{"compound": "monoclinic hafnium dioxide", "space_group": "#14", "system": "Niᵢ defect, +3 charge state, S = 1/2, symmetry close to C1", "method": "PBEsol on HSE06 geometries", "net spin on all the Hf atoms [electrons]": 0.00, "net spin on all the Ni atoms [electrons]": 0.64, "net spin on all the O atoms [electrons]": 0.36}
{"compound": "c-silicon", "system": "Crᵢ–Al_Si pair, charge 0, spin 5/2, about C3v symmetry, nucleus: Si with 4 Si at 2.35 to 2.36 Å, 4.56 Å from the atom with the most spin, mean of 3 alike", "method": "DD-PBE0 on HSE06 geometries", "remark": "the isotropic part lacks core polarization", "isotropic ²⁹Si hyperfine coupling a [MHz]": -3.51, "axial ²⁹Si hyperfine coupling b (A∥ = a + 2b) [MHz]": -0.19}
{"compound": "Gd-doped wurtzite Ga₀.₇₅Sc₀.₂₅N with Gd on 16.7% of cation sites", "system": "no applied stress, one SQS realization with cell contents Ga₂₈Sc₁₂Gd₈N₄₈, uniformly poled (one domain)", "method": "DFT-LDA", "remark": "not checked against measurements", "elastic constant C11 [GPa]": 242, "elastic constant C12 [GPa]": 140, "elastic constant C13 [GPa]": 125, "elastic constant C33 [GPa]": 193, "elastic constant C44 [GPa]": 67}
{"compound": "β-silicon nitride", "system": "V_N–P_Si pair, lowest-energy configuration for each charge state", "method": "hybrid DFT (HSE06)", "remark": "not checked against measurements", "relaxation volume (charge +2, Fermi level at the valence band top) [Å³]": -1.9, "relaxation volume (charge +2, Fermi level at the conduction band bottom) [Å³]": 2.5, "slope of the formation energy with tensile biaxial strain in the (001) plane (charge +2, Fermi level at the valence band top) [meV/%]": -86, "slope of the formation energy with tensile strain under uniaxial stress along [100] (charge +2, Fermi level at the valence band top, minimum over orientations) [meV/%]": -89, "slope of the formation energy with tensile strain under uniaxial stress along [100] (charge +2, Fermi level at the valence band top, maximum over orientations) [meV/%]": 69}
{"compound": "electron-induced ion-pair dissociation of gaseous RuH₂(PF₃)₃ into PF₃⁻ and rearranged RuH₂(PF₃)₂⁺", "method": "B2GP-PLYP-D3(BJ)//ωB97X-D3(BJ)", "remark": "not checked against measurements", "thermochemical threshold energy at 0 K [eV]": 10.74}
{"compound": "amorphous Al₂O₃ surface with an OH density of 7.2 nm⁻²", "system": "Mo(CO)6 adsorbed on a full inhibitor layer of (dimethylamino)dimethyl(octyl)silane (bound by SiMe2(nOct)(NMe2) + H* → SiC10H23* + C2H7N; 2.7 per nm²), less one molecule per cell,, cell footprint 1.11 nm²", "method": "transition-state theory on r2SCAN+rVV10", "remark": "not checked against measurements; one patch of a glass that a learned potential made; the slab has a lower form; with estimated vibrations", "Arrhenius activation energy of molecular desorption (250 °C) [eV]": 0.46, "log10 of the prefactor of molecular desorption in s⁻¹ (250 °C)": 16.4, "log10 of the rate constant of molecular desorption in s⁻¹ (150 °C)": 11.0, "log10 of the rate constant of molecular desorption in s⁻¹ (250 °C)": 12.0, "log10 of the rate constant of molecular desorption in s⁻¹ (350 °C)": 12.7}
{"compound": "clean AlN(10-10)", "system": "O atom (in C3H7O; bonded to C, and to Al of the surface) of reacted iPrOH (split into C3H7O (on Al) and H (on N)), coverage 1.08 × 10¹⁴ cm⁻²", "method": "r2SCAN+rVV10", "remark": "other products may be lower", "bond length O-C [Å]": 1.40, "bond length O-Al (to the surface) [Å]": 1.72, "height above the adsorbate-free surface's top heavy atom [Å]": 1.8}
{"compound": "an adlayer of SiH3 on Ru/Si-terminated CsCl-type RuSi(110)", "system": "0.97 nm² cell", "method": "RPBE//rev-vdW-DF2", "remark": "not checked against measurements; the surface itself rearranges", "mean formation energy per adsorbate (7.2 per nm², against SiH4(g) and H2(g)) [eV]": -0.19, "mean formation energy per adsorbate (8.2 per nm², against SiH4(g) and H2(g)) [eV]": 0.14}
{"compound": "4H-silicon carbide", "system": "Cᵢ–Cᵢ pair, 4H structure, charge state 0, at the carbon site coordinated by 4 silicon atoms at 1.88 to 1.90 Å", "method": "DFT (r2SCAN)", "Bader charge of C (mean over 2 atoms 0.7 Å from the defect's centre) [e]": -0.83, "Bader charge of C (one atom 1.8 Å from the defect's centre) [e]": -1.98, "Bader charge of Si (one atom 1.8 Å from the defect's centre) [e]": 2.78, "Bader charge of C (one atom 2.0 Å from the defect's centre) [e]": -1.95, "Bader charge of Si (one atom 2.2 Å from the defect's centre) [e]": 2.74, "Bader charge of Si (mean over 2 atoms 2.6 Å from the defect's centre) [e]": 2.75}
{"compound": "diffusion of the Al vacancy along the Σ5 (310)[001] symmetric tilt grain boundary in CsCl-type RhAl", "method": "RPBE", "remark": "not checked against measurements", "migration barrier (along [001]) [eV]": 0.95, "migration barrier (along [1-30]) [eV]": 2.86, "migration barrier in the easiest direction minus the bulk's [eV]": -1.00, "migration barrier in the easiest direction minus the bulk's, plus the segregation energy [eV]": -1.15}
{"compound": "α-cristobalite SiO2(101) with 4.9 single silanols per nm²", "system": "intact adsorbed SiH2, coverage 0.61 per nm²", "method": "r2SCAN on r2SCAN+rVV10 geometries", "remark": "at best metastable, as a reacted form is lower", "shift of the vacuum level by the adsorbate (relative to the adsorbate-free surface) [eV]": 0.19}
{"compound": "CH₂CCHCCH on (010)-oriented NiSi with a mixed Ni/Si terminating layer (crystal axes chosen so that b < a < c)", "method": "detailed balance with unit sticking on RPBE//rev-vdW-DF2", "remark": "the same calculation in rev-vdW-DF2 missed its lab check on binding energies", "log10 of the desorption rate constant in s⁻¹ (200 °C)": -11.2, "log10 of the desorption rate constant in s⁻¹ (300 °C)": -5.6, "log10 of the desorption rate constant in s⁻¹ (400 °C)": -1.6}
{"compound": "a shorted capacitor of tetragonal (P4mm) BaTiO3 (001) between Ir-ended IrAl(001) electrodes", "system": "16 cation planes thick, ending in TiO2 below and BaO above, CsCl-type IrAl strained to fit the film, abrupt single-domain model", "method": "RPBE on r2SCAN+rVV10 geometries", "remark": "not checked against measurements; the electrode is strained by up to 6.2%; a band edge may be pinned at the Fermi level; carriers spilled into the film in r2SCAN+rVV10, so barriers and fields reflect a pinned band edge, not the interface", "difference between the polarities in the two interfaces' mean electron barrier (polarized up minus down) [eV]": 0.64}
{"compound": "vacancy-compensated Ba-doped HfO₂ (monoclinic, P21/c) with 3.12% Ba on cation sites and 1.56% vacancies on O sites", "system": "εxx = εyy = 0% referred to the polar phase's (111) plane, this phase's own lowest-energy orientation, one SQS realization, Hf₃₁BaO₆₃", "method": "r2SCAN+rVV10", "remark": "the monoclinic phase is strongly distorted", "mean Bader charge of Ba [e]": 1.54, "mean Bader charge of Hf [e]": 2.73, "mean Bader charge of O [e]": -1.36}
{"compound": "CoCp2 adsorbed on hydroxylated monoclinic ZrO2(-111), with 4.5 bridging OH per nm²", "system": "coverage 0.75 per nm², intact", "method": "r2SCAN+rVV10", "net Bader charge on the adsorbate [e]": 0.05, "vacuum level shift on adsorption [eV]": -0.34, "magnitude of the adsorbate's Hirshfeld spin moment [μB]": 0.96}
{"compound": "Pd⁺ + CO + 2e⁻ product channel in the electron ionization of gas-phase Pd(CO)", "method": "r2SCAN-D4//ωB97X-D3(BJ)", "remark": "not checked against measurements", "thermochemical threshold energy at 0 K [eV]": 10.74}